Crystal & Space group & System & Theory & Remark & Surface energy γ [J/m^2] \\
\hline
Lu2BiO2 & I4/mmm & (101) surface, 3.6 Å film & HSEsol & doubtful: it includes the strain energy of another functional's geometry & 1.0 \\
(10-11)-oriented YMn₆Ge₆ surface & P6/mmm, hexagonal & 7.7 Å slab & LDA & doubtful: it includes the strain energy of another functional's geometry & 2.3 \\
In3Ga2Te5 & I4/mmm & (110) surface, 9.1 Å film & HSE06 & doubtful: it includes the strain energy of another functional's geometry & 0.2 \\
YAgSe$_{2}$ & P$\bar{4}$2$_{1}$m & (100) slab, 9.9 Å slab & r²SCAN & - & 0.6 \\
YRhIn & P$\bar{6}$2m & (10$\bar{1}$0) slab, 12.8 Å slab & LDA & doubtful: it includes the strain energy of another functional's geometry & 1.6 \\
LuFe4Ge2 & P42/mnm & (100) surface, 10.5 Å film & r²SCAN & doubtful: it includes the strain energy of another functional's geometry & 1.9 \\
SrRh$_{2}$O$_{6}$ & P$\bar{3}$1m & (11$\bar{2}$0) slab, 5.2 Å slab & r²SCAN & - & 1.0 \\
Co$_{2}$AuSn$_{4}$ & R$\bar{3}$m & (0001) slab, 9.0 Å slab & PBEsol & - & 1.0 \\
AgCu$_{7}$ & I4/mmm & (100) slab, 9.1 Å slab & PBEsol & - & 1.7 \\
Ca$_{3}$Pd$_{2}$ & P4/mbm & (101) slab, 14.5 Å slab & MACE-MPA-0 (machine-learned potential) & - & 0.7 \\
Pd$_{2}$In & Pnma & (010) slab, 4.2 Å slab & PET-MAD-S 1.6 (machine-learned potential) & doubtful: the cells may differ in a second way, such as a distortion that only some of them made, so their differences needn't come from the stated change & 1.3 \\
Ba$_{2}$SrZn$_{2}$Ga$_{2}$ & R$\bar{3}$m & (11$\bar{2}$0) slab, 9.0 Å slab & HISS & doubtful: it includes the strain energy of another functional's geometry & 0.6 \\
Pb$_{5}$SSe$_{2}$Te$_{2}$ & I4mm & (100) slab, 9.3 Å slab & r²SCAN+SOC & doubtful: it includes the strain energy of another functional's geometry & 0.2 \\
CuNiO$_{2}$ & C2/m & (100) slab, 4.8 Å slab & PBEsol & - & 0.7 \\
Tl2TiCl2Br4 & C2/m & (001) surface, 11.7 Å film & vdW-DF2 & doubtful: it includes the strain energy of another functional's geometry & 0.1 \\
Cr$_{3}$N & P6$_{3}$22 & (11$\bar{2}$0) slab, 9.2 Å slab & PET-OMat-S (machine-learned potential) & - & 2.7 \\
LiCrSe2 & P-3m1 & (10-10) surface, 9.5 Å film & MS0 & doubtful: it includes the strain energy of another functional's geometry & 0.7 \\
Zr$_{2}$TiNi & P4mm & (110) slab, 6.5 Å slab & MACE-MPA-0 (machine-learned potential) & - & 1.5 \\
SrZn$_{2}$InGa & I4mm & (100) slab, 6.6 Å slab & LDA & doubtful: it includes the strain energy of another functional's geometry & 1.2 \\
SrHN & I4mm & (110) slab, 10.6 Å slab & HSE12 & doubtful: it includes the strain energy of another functional's geometry & 0.2 \\
AcZnPO & P4/nmm & (100) slab, 14.3 Å slab & HISS & doubtful: it includes the strain energy of another functional's geometry & 0.9 \\
Ir$_{2}$In$_{5}$ & C2/c & (001) slab, 3.8 Å slab & PET-OMAD-S (machine-learned potential) & - & 1.1 \\
SrMg$_{2}$O$_{3}$ & Immm & (100) slab, 5.0 Å slab & HSE06 & - & 1.6 \\
KRhF6 & R-3m & (11-20) surface, 3.8 Å film & PBEsol & - & 0.1 \\
Mg$_{2}$SeTe & P4/mmm & (110) slab, 11.4 Å slab & HSE06 & - & 0.2 \\
In3Ga2As2Sb3 & I-4m2 & (100) surface, 4.4 Å film & HSE06 & doubtful: it includes the strain energy of another functional's geometry & 0.4 \\
Ag$_{5}$Al$_{4}$ & I4/mmm & (110) slab, 12.3 Å slab & EAM (force field) & - & 1.0 \\
CsYSnCl$_{6}$ & P312 & (11$\bar{2}$0) slab, 14.3 Å slab & r²SCAN & doubtful: it includes the strain energy of another functional's geometry & 0.2 \\
RuFeP$_{4}$ & P2/m & (110) slab, 12.2 Å slab & HSE06 & doubtful: it includes the strain energy of another functional's geometry & 1.9 \\
Au4Al & Cmmm & (010) surface, 14.6 Å film & MS-B86bl & doubtful: it includes the strain energy of another functional's geometry & 1.0 \\
LaAgSb2 & P4/nmm & (100) surface, 4.4 Å film & PBEsol & - & 0.9 \\
LaAuCuGa$_{2}$ & P4/nmm & (110) slab, 4.3 Å slab & SOGGA & doubtful: it includes the strain energy of another functional's geometry & 1.3 \\